DFT results

formula  space group  case  theory  remark  result
AgCu<sub>8</sub>Se<sub>6</sub>  R-3  neutral vacancy on the copper sublattice (VCu) (7-fold site), cell size N<sub>atoms</sub> = 30  rev-vdW-DF2  -  electronic density of states near the Fermi level (within about 0.4 eV) 0.600 states/eV per atom
CrFeCo<sub>2</sub>  C2/m  -  DFT (PBEsol)  -  D<sub>calc</sub> 9.191 g cm⁻³; nearest-neighbor distance averaged over all atoms 2.392 Å; lattice constant a 7.836 Å; cell length b 4.860 Å; length of lattice vector c 5.792 Å; lattice parameter β (conventional cell) 132.3 deg
BaLaTe<sub>2</sub>  R3m  -  DFT (PBEsol)  -  electronic density of states near the Fermi level (within about 0.4 eV) 0.556 states/eV per atom
Hf<sub>3</sub>TiS<sub>4</sub>Se<sub>4</sub>  Cm  atomically thin sheet, thickness 1 layer  rVV10  -  m<sub>e</sub>* 0.45 mₑ
Ti<sub>6</sub>Ni<sub>7</sub>(10-11) slab  R-3m  4.0 Å thick layer  DFT (PBEsol)  -  computed electronic band gap 0.00 eV
LiIO3  P63  (10-10) surface, 4.7 Å film  vdW-DF-C09  doubtful: it includes the strain energy of another functional's geometry  surface formation energy 0.67 J/m²
Sc4CdGa11  P4/mmm  middle pair  PET-OMAD-S (machine-learned potential)  -  pair association energy (negative favors association) -0.022 eV
Ac<sub>2</sub>ZnMnO<sub>6</sub>  C2/m  neutral antisite manganese on the actinium sublattice (MnAc), 30-atom supercell, referenced to the pure elements  DFT (r2SCAN)  -  formation energy E<sub>f</sub> 6.33 eV
Sr<sub>2</sub>TiPd<sub>3</sub>As<sub>4</sub>  P-4m2  neutral antisite palladium on the titanium sublattice (PdTi), cell size N<sub>atoms</sub> = 40  DFT (r2SCAN)  -  electronic density of states near the Fermi level (within about 0.4 eV) 0.383 states/eV per atom
SrZrGeO<sub>5</sub>  C2/c  zirconium-site bismuth (BiZr), 1 in every 4 substituted  DFT (PBEsol)  -  substitution energy 7.92 eV
HfZr<sub>3</sub>CN<sub>3</sub>  P4mm  -  OFR2  -  electronic density of states near the Fermi level (within about 0.4 eV) 0.297 states/eV per atom
Rb<sub>2</sub>HOBr(100) slab  P2<sub>1</sub>/m  13.1 Å thick layer  r2SCAN+D4  -  electron affinity (EA) 0.72 eV
L10 NiFe  P4/mmm  iron-site bismuth (BiFe), 1 in every 16 substituted  PET-OMat-S (machine-learned potential)  -  substitution energy 1.78 eV
Ba<sub>4</sub>PoI<sub>4</sub>(001) slab  C2/m  10.4 Å thick layer  DFT (PBEsol)  -  electronic density of states near the Fermi level (within about 0.2 eV) 0.433 states/eV per atom
ZrSn<sub>3</sub>S<sub>7</sub>Se  Pm  atomically thin sheet, thickness 1 layer  HISS  -  electron affinity (EA) 5.64 eV
LuTaO4  C2/m  (110) surface, 11.3 Å film  MS1  -  ionisation energy 6.64 eV
RhCu<sub>2</sub>Zn<sub>5</sub>  C2/m  neutral vacancy on the zinc sublattice (VZn) (next to 4 Rh and 8 Zn), cell size N<sub>atoms</sub> = 32  hybrid DFT (HSE06)  -  electronic density of states near the Fermi level (within about 0.4 eV) 0.225 states/eV per atom
Mn2CrGeS6  R3  neutral Li interstitial, 30-atom cell  DFT (PBEsol)  -  electronic density of states near the Fermi level (within about 0.4 eV) 0.555 states/eV per atom; spin polarisation near the Fermi level -60.60 %; net magnetic moment of the simulation cell (spin only) 17.07 Bohr magnetons; highest spin moment of any atom 2.384 Bohr magnetons
Sc<sub>5</sub>Ir<sub>4</sub>Pd(110) slab  P4/mmm  6.7 Å thick layer  DFT (LDA)  -  vacuum work function 3.86 eV
Sc<sub>3</sub>InCr<sub>2</sub>O<sub>12</sub>  Amm2  -  PET-MAD-S 1.6 (machine-learned potential)  -  polycrystalline shear wave velocity 3.575 km/s; θ<sub>D</sub> from the mean sound velocity 525.9 K
Ca<sub>2</sub>PbSnO<sub>6</sub>(010) slab  P2<sub>1</sub>/c  5.8 Å thick layer  AM05  -  ionisation energy 5.40 eV
MoRu<sub>2</sub>Ni  -  (100) surface slab, approximately 8 Å in thickness, {11-20}-oriented in the parent hexagonal frame, platinum in place of the outermost nickel  DFT (r2SCAN)  -  electronic density of states near the Fermi level (within about 0.2 eV) 1.018 states/eV per atom
LuSi<sub>2</sub>NbO<sub>8</sub>  I-4  neutral vacancy on the silicon sublattice (VSi) (site 1 of 2), 60-atom supercell, referenced to the pure elements  hybrid DFT (HSE06)  -  formation energy E<sub>f</sub> 13.09 eV
HfZrBi(100) slab  I4mm  11.2 Å thick layer  DFT (r2SCAN)  -  surface formation energy 1.58 J/m²